DFT results

| Compound | Space group | Functional | Result |
|---|---|---|---|
| GePt4Si | P4/mmm | r²SCAN | zz component of the Pt electric-field-gradient tensor in its principal axis system 12.7 ×10²¹ V/m²; η_Q(Pt) 0.16 |
| rubidium gold vanadium sulfide Rb2AuVS4 | Fddd | r2SCAN+rVV10 | zz component of the Au electric-field-gradient tensor in its principal axis system -14.5 ×10²¹ V/m²; η_Q(Au) 0.12 |
| Al3Au2Hf2RhZr | Amm2 | r²SCAN | zz component of the Au electric-field-gradient tensor in its principal axis system -12.9 ×10²¹ V/m²; η_Q(Au) 0.21 |
| Ca2AuIn8 intermetallic | P4/mmm | r²SCAN | zz component of the Au electric-field-gradient tensor in its principal axis system 1.52 ×10²¹ V/m²; η_Q(Au) 0.00; abs(C_Q) for Au 20.1 MHz; max. NQR freq. (Au) 10.0 MHz |
| mercury cadmium sulfide HgCdS2 | P2_1/m | r2SCAN+rVV10 | zz component of the Hg electric-field-gradient tensor in its principal axis system 55.6 ×10²¹ V/m²; η_Q(Hg) 0.22; abs(C_Q) for Hg 521 MHz; max. NQR freq. (Hg) 262 MHz |
| Ba4AuZn intermetallic | P4/mmm | r2SCAN+rVV10 | zz component of the Au electric-field-gradient tensor in its principal axis system 2.41 ×10²¹ V/m²; η_Q(Au) 0.00; abs(C_Q) for Au 31.9 MHz; max. NQR freq. (Au) 16.0 MHz; zz component of the Zn electric-field-gradient tensor in its principal axis system 1.17 ×10²¹ V/m²; η_Q(Zn) 0.00 |
| Sc3NiIr2 | Cmmm | r²SCAN | zz component of the Ir electric-field-gradient tensor in its principal axis system -7.55 ×10²¹ V/m²; η_Q(Ir) 0.20 |
| BaLaAuSe2S | Cmcm | r2SCAN+rVV10 | zz component of the Au electric-field-gradient tensor in its principal axis system -7.49 ×10²¹ V/m²; η_Q(Au) 0.59; abs(C_Q) for Au 99.1 MHz; max. NQR freq. (Au) 52.3 MHz |
| Sr2NiPt intermetallic | R3m | r2SCAN+rVV10 | zz component of the Pt electric-field-gradient tensor in its principal axis system 8.62 ×10²¹ V/m²; η_Q(Pt) 0.00 |
| yttrium gold silicide Y2AuSi | P2_1/m | r²SCAN | zz component of the Au electric-field-gradient tensor in its principal axis system 19.2 ×10²¹ V/m²; η_Q(Au) 0.64; abs(C_Q) for Au 254 MHz; max. NQR freq. (Au) 135 MHz |
| Mg3AuGa3 intermetallic | C2/m | r²SCAN | zz component of the Au electric-field-gradient tensor in its principal axis system -19.0 ×10²¹ V/m²; η_Q(Au) 0.72; abs(C_Q) for Au 252 MHz; max. NQR freq. (Au) 136 MHz |
| CoOs(NH3)6(SCN)6 | P-1 | r2SCAN+rVV10 | zz component of the Os electric-field-gradient tensor in its principal axis system 26.1 ×10²¹ V/m²; η_Q(Os) 0.71 |
| Pd3Pt2Cu6 intermetallic | R-3m | r²SCAN | zz component of the Pt electric-field-gradient tensor in its principal axis system 4.06 ×10²¹ V/m²; η_Q(Pt) 0.00 |
| HgV2O6 | Pbca | r²SCAN | zz component of the Hg electric-field-gradient tensor in its principal axis system -49.6 ×10²¹ V/m²; η_Q(Hg) 0.35; abs(C_Q) for Hg 464 MHz; max. NQR freq. (Hg) 237 MHz |
| Co3IrPt4 intermetallic | Pmma | r²SCAN | zz component of the Ir electric-field-gradient tensor in its principal axis system -5.60 ×10²¹ V/m²; η_Q(Ir) 0.22; abs(C_Q) for Ir 111 MHz; max. NQR freq. (Ir) 55.7 MHz |
| V5Mo4Au | P4/mmm | r²SCAN | zz component of the Au electric-field-gradient tensor in its principal axis system -17.6 ×10²¹ V/m²; η_Q(Au) 0.00; abs(C_Q) for Au 233 MHz; max. NQR freq. (Au) 117 MHz |